Compound	Space group	System	Functional	Result
trigonal Sc₂Ru₃In	P3̄m1	-	r²SCAN	magnetic moment 0.00 μB per atom
ZnGa2SnP4	I-4	-	r²SCAN	density 4.34 g/cm³; energy above competing phases 4 meV/atom; cohesive energy 3.39 eV/atom
brannerite-type MgV₂O₆	C2/m	-	r²SCAN+U	density 3.66 g/cm³
ScAsO4	Cmmm	-	r²SCAN	electronic permittivity by r2SCAN 4.36
zincblende BBi	-	-	r²SCAN+rVV10	formation energy 0.75 eV per atom
tetragonal Ti₂₃N₄₀	I4/mmm	-	r²SCAN	volume 10.6 Å³ per atom
hexagonal AlSi₂ON₃(0001) surface	P6₃/m	-	r²SCAN	ionization energy 5.90 eV
tetragonal Ca₂GaON	P4/nmm	spin-orbit: if heavy	r²SCAN	phonon-limited resistivity at 300 K along the best direction 12.62 μΩ cm; ratio of the highest to the lowest resistivity by direction 286.70; phonon-limited resistivity at 77 K by Ziman's formula in r2SCAN, with any correction for spin-orbit coupling 2.96 μΩ cm; rise of the phonon-limited resistivity with temperature at 300 K in r2SCAN, with any correction for spin-orbit coupling 0.378 % per K; Drude lifetime of the electrons at 300 K in r2SCAN, with any correction for spin-orbit coupling 23.5 fs; plasma energy in r2SCAN, with any correction for spin-orbit coupling 3.32 eV